| Compound | Space group | System | Theory | Remark | Result |
|---|---|---|---|---|---|
| B13P2 | R-3m | - | r2SCAN | - | density of states within about 0.4 eV of the Fermi level 0.194 states/eV per atom |
| Lu2Br5 | P21/m | -3% uniaxial strain along [010] | HSE06+D3(BJ) | doubtful: the average over energy may be far from the value at the Fermi level itself, and can even change the other way | density of states within about 0.4 eV of the Fermi level 0.325 states/eV per atom |
| U2CoS5 | C2/c | - | PBEsol+SOC | doubtful | density of states within about 0.4 eV of the Fermi level 1.436 states/eV per atom; largest spin moment on one atom 1.099 μB; largest orbital moment on one atom, in size 1.205 μB |
| Ru6Cd5P | Immm | - | HISS | - | density of states within about 0.4 eV of the Fermi level 0.335 states/eV per atom; spin polarisation near the Fermi level -45.30 %; largest spin moment on one atom 1.968 μB |
| Zr8Fe2InGa5 | I4/mmm | - | PBEsol | - | density of states within about 0.4 eV of the Fermi level 0.739 states/eV per atom |
| SnGeSi7C3 | Cm | - | r2SCAN | - | density of states within about 0.4 eV of the Fermi level 0.160 states/eV per atom |
| Sc5Ge3 | P63/mcm | ε_biax = -3% in the (0001) plane | MS0 | doubtful: the average over energy may be far from the value at the Fermi level itself, and can even change the other way | density of states within about 0.4 eV of the Fermi level 0.512 states/eV per atom |
| V6NiP | P3 | - | PBEsol | - | density of states within about 0.4 eV of the Fermi level 1.103 states/eV per atom; shear modulus (Hill average) 107.8 GPa; Young's modulus (Hill average) 277.9 GPa; highest zone-centre vibration of the computed cell 346.0 cm⁻¹; energy relative to the Pm-3 order -27.98 meV/atom; Poisson's ratio (Hill average) 0.290 |
| Hf3NbC2Si2 | P-3m1 | P-3m1 ordering, 0% unlike pairs | WC | - | density of states within about 0.4 eV of the Fermi level 0.359 states/eV per atom |
| BeTl2GeTe4 | I-42m | I-42m ordering, 33% unlike pairs | PBEsol+D3(BJ) | - | density of states within about 0.4 eV of the Fermi level 0.307 states/eV per atom |
| HfTiSn2Se2Te6 | P1 | - | HSE06+D3(BJ) | - | density of states within about 0.4 eV of the Fermi level 0.249 states/eV per atom |
| Nb2Se | C2/m | - | PBEsol | - | density of states within about 0.4 eV of the Fermi level 0.601 states/eV per atom |
| CrPt5 | Pm | - | PBEsol | - | density of states within about 0.4 eV of the Fermi level 1.268 states/eV per atom; largest spin moment on one atom 2.449 μB |
| Ni9ZnGa2 | P4/mmm | - | MS1 | - | density of states within about 0.4 eV of the Fermi level 0.584 states/eV per atom; spin polarisation near the Fermi level -45.59 %; largest spin moment on one atom 0.479 μB |
| Hf5ZrSe8 | P1 | +0.5% axial strain in the [001] direction | PBEsol | - | density of states within about 0.4 eV of the Fermi level 0.493 states/eV per atom; energy relative to the unstrained cell 0.203 meV/atom; uniaxial stress, positive in tension 0.544 GPa |
| Sc2ZrNiCu2Ga3 | Amm2 | - | r2SCAN | - | density of states within about 0.4 eV of the Fermi level 0.465 states/eV per atom |
| Ta11Cr | Cmmm | - | SOGGA | - | density of states within about 0.4 eV of the Fermi level 1.266 states/eV per atom |
| ZnAl2B6 | P6/mmm | P6/mmm ordering, 50% unlike pairs | TM | - | density of states within about 0.4 eV of the Fermi level 0.109 states/eV per atom |
| UIrSi | Pnma | ε_biax = +1.5% in the (001) plane | r2SCAN | - | density of states within about 0.4 eV of the Fermi level 0.992 states/eV per atom; spin polarisation near the Fermi level 31.74 %; largest spin moment on one atom 1.906 μB |
| TiMo2TaS8 | P-6m2 | - | TASK | - | density of states within about 0.4 eV of the Fermi level 0.279 states/eV per atom |
| MgScTi4Co6 | I4/mmm | - | PBEsol | - | density of states within about 0.4 eV of the Fermi level 0.790 states/eV per atom; spin polarisation near the Fermi level 13.42 %; largest spin moment on one atom 0.602 μB |
| CaCo2Ge2 | I4/mmm | constrained to the GdCo2Ge2 lattice | LDA+U | - | density of states within about 0.4 eV of the Fermi level 0.564 states/eV per atom |
| AlP2N3 | P-3m1 | - | r2SCAN+D3(BJ) | - | density of states within about 0.4 eV of the Fermi level 0.172 states/eV per atom |
| Zr2MnPt9 | P4/mmm | - | BEEF-vdW | - | density of states within about 0.4 eV of the Fermi level 0.570 states/eV per atom; spin polarisation near the Fermi level 13.94 %; largest spin moment on one atom 4.030 μB |